## zinc-blende InP (F-43m), P on In's site, charge +1, spin 1/2, about C3v symmetry, nucleus: In with 4 P at 2.55 to 2.57 Å, 2.57 Å from the atom with the most spin, mean of 3 alike
DD-PBE0 on HSE06 geometries results
remark: its structure isn't quite that of the measured centre; rough, as it's sensitive to the k-mesh; the isotropic part lacks core polarization
indium-115 isotropic HFC constant: 5.88 MHz
axial component of the ¹¹⁵In hyperfine tensor, (A∥ − a<sub>iso</sub>)/2: 5.08 MHz